Task: estimate the HISS result for a Ta interstitial defect in α-Al₂O₃ in R-3c, rhombohedral (total magnetization (μB): 1 for q = +4, 0 for q = +3) (remark: the same atoms are lower as another defect; an unsure charge correction).
Answer: mass-weighted displacement ΔQ between the charge states (+4/+3) 4.55 amu^½ Å and largest displacement of an atom between the charge states (+4/+3) 0.79 Å

Task: estimate the HSE06 ΔSCF on r2SCAN+rVV10 geometries result for an F atom (in F5W; bonded to W; accepting an H bond from O; one of 4 alike) of the adsorbed product of the step O-H* + WF6 → O-WF5* + HF on hydroxylated rutile SnO₂(110), 4.7 OH_t and 4.7 OH_b per nm² (areal coverage of 0.78 per square nanometer) (remark: its lab check passed, but had no case like this; the product may have lower forms).
Answer: core-level F 1s binding energy (from the vacuum level of the adsorbate-free surface, calibrated to one measured line) 691.05 eV

Q: What does r2SCAN+rVV10 with HSE06 band edges give for substitutional La on the Pb site in rocksalt PbSe (remark: a further charge may be stable; this method missed its lab check)?
A: The highest stable charge is 1 e and the lowest stable charge is 0.00 e.

Q: What does HSE06 (relaxed in HSE06) give for Cl on O's site in amorphous Ga-Zn oxide (Ga:Zn = 2:1) (remark: a learned potential made the glass; not checked against measurements; some of its traps are shallow in r2SCAN, and may ionise in a larger cell)?
A: The standard deviation over sites of the transition level (+1/-1) is 0.36 eV.

Task: estimate the r²SCAN result for substitutional Ag on the Cd site in CdTe (charge -1, atom: Te with 1 Ag at 2.79 Å and 3 Cd at 2.80 Å, 2.8 Å from the defect).
Answer: Bader charge of Te (ground state) -0.54 e and change in the Bader charge of Te (from the perfect crystal) 0.06 e

Task: estimate the r2SCAN + harmonic transition-state theory result for a Si dangling bond (backed by one Ge, one O and one Si) near the interface of HfO2/SiO2 on Si0.75Ge0.25(001) strained to Si (0.6 Å into the Si0.75Ge0.25 from interface 1, the upper (001) face of Si0.75Ge0.25 against SiO2, total charge 0, reaction: Si-H + H2S → Si-SH + H2) (remark: one path at one site in one model; an end point may not be fully relaxed; the products have a lower arrangement; only H's modes are counted; no tunnelling; not checked against measurements).
Answer: kinetic isotope effect on the reverse rate, hydrogen over deuterium (at 125 °C) 2.0 and kinetic isotope effect on the reverse rate, hydrogen over deuterium (at 400 °C) 2.0

Task: estimate the DD-r2SCAN result for Tc on Ti's site in rutile TiO2 in P42/mnm (net spin 0 μB at charge +3 and 1 μB at charge +2) (remark: depends on the cell's size; such values missed their lab check).
Answer: vertical emission energy if radiative (electron capture at charge +3) 1.51 eV and vertical photoionization energy (electron release from charge +2) 3.27 eV

Q: What does r2SCAN+rVV10 on rescaled rev-vdW-DF2 geometries give for substitutional Nb at the Cu site 3.5 Å below the Al-terminated θ-CuAl₂(001) surface (remark: the same calculation in rev-vdW-DF2 missed its lab check on pure metals; a whole plane shifted sideways, so it may depend on the slab's size)?
A: The substitution energy (Nb taken from solid Nb, Cu returned to solid Cu) is 1.76 eV.

Task: estimate the HSE06 ΔSCF on r2SCAN+rVV10 geometries result for a Si atom (in Cl4Si2; bonded to Cl and Si, and to N of the surface) of the adsorbed product of the step N-Si(SiCl3)Cl2* + H → N-Si(SiCl3)Cl* + HCl (earlier: Si2Cl6 binds at N-H and loses Cl as HCl; SiCl3 = trichlorosilyl) on (0001) face of beta-Si₃N₄ bearing 6.0 NH₂ and 6.0 NH species per square nanometre (areal coverage of 0.67 per square nanometer) (remark: its lab check passed, but had no case like this; the product may have lower forms; less sure, as electrons probably drifted into a level that the hole pulls down).
Answer: core-level Si 2p3/2 binding energy (from the vacuum level of the adsorbate-free surface, calibrated to one measured line) 105.66 eV and core-level Si 2p3/2 binding-energy shift (relative to the substrate's own line) 0.98 eV

Task: estimate the r²SCAN result for substitutional In on the Hf site adjacent to substitutional Mg on the Hf site in monoclinic HfO₂ (in the q = -1 charge state).
Answer: Bader charge of O (one atom 1.3 Å from the defect's centre) -1.36 e, Bader charge of O (one atom 1.8 Å from the defect's centre) -0.74 e, Bader charge of O (one atom 2.4 Å from the defect's centre) -1.29 e, Bader charge of O (one atom 2.7 Å from the defect's centre) -1.38 e, Bader charge of O (one atom 2.9 Å from the defect's centre) -1.34 e and Bader charge of O (one atom 3.0 Å from the defect's centre, the lower in value of 2 sorts there) -1.37 e

Task: estimate the r2SCAN on HSE06 geometries result for a substitutional Be atom adjacent to a substitutional Mg atom in cubic diamond (C) (charge -1, spin 1/2, about Cs symmetry, nucleus: C with 4 C at 1.53 to 1.55 Å, 2.37 Å from the atom with the most spin).
Answer: net spin on the atom (in its Voronoi cell) 0.032 electrons

Task: estimate the r²SCAN result for K in solid solution in OsAl in Pm-3m, cubic (element-rich limits at μi = μi(pure element) or where a vacancy formation energy reaches zero, other compounds neglected) (remark: this method missed its lab check; this route is in doubt).
Answer: equilibrium activation energy of diffusion by Os vacancies, from its most stable site (Os-rich) 3.87 eV and equilibrium activation energy of diffusion by Os vacancies, from its most stable site (Al-rich) 2.99 eV

Q: What does TASK give for the oxygen vacancy with an added nitrogen atom near the interface of amorphous HfO₂ deposited on monolayer MoS₂ (a-HfO₂ side of interface 1, d = 1.1 Å) (remark: one site in one model; shallow levels aren't counted; a stable charge may be missing)?
A: The stable charge with the Fermi level at the VBM of monolayer MoS2 is 2 e and the stable charge with the Fermi level at the CBM of monolayer MoS2 is 1 e.

Q: What does r2SCAN ΔSCF on r2SCAN+rVV10 geometries give for a Cl atom (bonded to B, and to Cu of the surface; one of 2 alike) of intact adsorbed BCl3 on clean (100) surface of copper (areal coverage of 0.99 per square nanometer) (remark: not checked against measurements)?
A: The core-level Cl 2p3/2 binding-energy shift (relative to Cl bonded to B in gaseous BCl3, after adding the adsorbate-free surface's work function) is -3.08 eV, the initial-state part of the Cl 2p3/2 shift (relative to Cl bonded to B in gaseous BCl3, after adding the adsorbate-free surface's work function) is -0.10 eV and the final-state (screening) part of the Cl 2p3/2 shift (relative to Cl bonded to B in gaseous BCl3, after adding the adsorbate-free surface's work function) is -2.98 eV.

Q: What does r²SCAN give for an O atom (bonded to 3 Ga; 2.76 Å from the defect) at an O vacancy holding one H (charge +1; as H on metal; the missing O was bonded to 4 Ga; nearest metals Ga at 1.9 Å, Ga at 2.1 Å, Ga at 2.5 Å, Ga at 2.7 Å and Ga at 3.0 Å) in amorphous indium-gallium oxide (1:5 In:Ga) (remark: not checked against measurements; a learned potential made the glass; the structure isn't a minimum in HSE06; includes a lasting rearrangement of the glass; without the cell's charged background, about 0.2 eV higher per unit of positive charge; with the core hole its sign may differ)?
A: The initial-state O 1s binding-energy shift (relative to its element's mean in the defect-free film) is 0.57 eV and the initial-state O 1s binding-energy shift (relative to the same atom without the defect) is 0.04 eV.

Task: estimate the ωB97M-V/C-PCM//B3LYP-D4 result for the aqueous oxidation of the Si-H bond of SiH2(SiH3)-H (a cluster model of silicon) by peracetic acid (3 further explicit waters, etchant at 1 mol/L, one-step oxidation) (remark: this method missed its lab check).
Answer: Gibbs energy of the reactant complex relative to the separated reactants (25 °C) 34.3 kJ/mol, Gibbs energy of the transition state relative to the separated reactants (Si-O forms, H-O forms, Si-H breaks, O-O breaks and H transfer, 25 °C) 152.7 kJ/mol and Gibbs energy of the product complex relative to the separated reactants (25 °C) -387.1 kJ/mol